Within r²SCAN with HSE06 band edges, a potassium monovacancy in KAgO [I4/mmm, tetragonal] (remark: further charges may be stable) is found to have an unpaired-electron count n_unp at a net charge of 0 of 1 and an unpaired-electron count n_unp at a net charge of -1 of 0.00.
A fluorine atom occupying a sulfur lattice site in changchengite (BiIrS) was studied in r²SCAN with HSE06 band edges, where its unpaired-electron count n_unp at a net charge of +1 equals 0.00, its unpaired-electron count n_unp at a net charge of 0 equals 1 and its unpaired-electron count n_unp at a net charge of -1 equals 0.00.
Sb on S's site in Ag5SbS4 [Cmc21] (site 4a at 0 0.48 0.97) was studied in r²SCAN with HSE06 band edges, where its unpaired-electron count n_unp at a net charge of +1 equals 0.00, its unpaired-electron count n_unp at a net charge of 0 equals 1 and its unpaired-electron count n_unp at a net charge of -1 equals 0.00.
A magnesium monovacancy in MgCdSi2P4 [I-4, tetragonal] was studied in r²SCAN with HSE06 band edges, where its unpaired-electron count n_unp at a net charge of -1 equals 1 and its unpaired-electron count n_unp at a net charge of -2 equals 0.00.
Sb on Ge's site in K2GeF6 [P-3m1] was studied in r²SCAN with HSE06 band edges, where its unpaired-electron count n_unp at a net charge of +1 equals 0.00, its unpaired-electron count n_unp at a net charge of 0 equals 1 and its unpaired-electron count n_unp at a net charge of -1 equals 0.00.
Interstitial lithium in Li3BS3 [Pnma, orthorhombic] was studied in r²SCAN with HSE06 band edges (remark: further charges may be stable), where its unpaired-electron count n_unp at a net charge of +1 equals 0.00 and its unpaired-electron count n_unp at a net charge of 0 equals 1.
A fluorine atom occupying an oxygen lattice site in tetragonal BaMoO4 was studied in r²SCAN with HSE06 band edges, where its unpaired-electron count n_unp at a net charge of +1 equals 0.00, its unpaired-electron count n_unp at a net charge of 0 equals 1 and its unpaired-electron count n_unp at a net charge of -1 equals 0.00.
A zirconium atom occupying an yttrium lattice site in SrYF5 [C2/c, monoclinic] was studied in r²SCAN with HSE06 band edges, where its unpaired-electron count n_unp at a net charge of +1 equals 0.00, its unpaired-electron count n_unp at a net charge of 0 equals 1 and its unpaired-electron count n_unp at a net charge of -1 equals 0.00.
A strontium-on-calcium antisite in tetragonal double perovskite Sr2CaWO6 was studied in r²SCAN with HSE06 band edges (remark: The perfect crystal gains by a distortion that a defect or a carrier set off in another calculation, so it is probably unstable at 0 K, and these numbers are for the undistorted form), where its unpaired-electron count n_unp at a net charge of +2 equals 0.00, its unpaired-electron count n_unp at a net charge of +1 equals 1 and its unpaired-electron count n_unp at a net charge of 0 equals 0.00.
Within r²SCAN with HSE06 band edges, a fluorine atom occupying an oxygen lattice site in ilmenite-type MgGeO3 [R-3, rhombohedral] (remark: further charges may be stable) is found to have an unpaired-electron count n_unp at a net charge of +1 of 0.00 and an unpaired-electron count n_unp at a net charge of 0 of 1.
A sulfur monovacancy in 4H-ZnS [P63mc, hexagonal] (2b position, fractional coordinates 1/3, 2/3, 0.44) was studied in r²SCAN with HSE06 band edges, where its unpaired-electron count n_unp at a net charge of +2 equals 0.00, its unpaired-electron count n_unp at a net charge of 0 equals 0.00, its unpaired-electron count n_unp at a net charge of -1 equals 1 and its unpaired-electron count n_unp at a net charge of -2 equals 0.00.
Within r²SCAN+rVV10 with HSE06 band edges, a gallium-on-aluminum antisite in Sr2GaAlSe5 [Cmc21, orthorhombic] is found to have an unpaired-electron count n_unp at a net charge of +1 of 1, an unpaired-electron count n_unp at a net charge of 0 of 0.00 and an unpaired-electron count n_unp at a net charge of -1 of 1.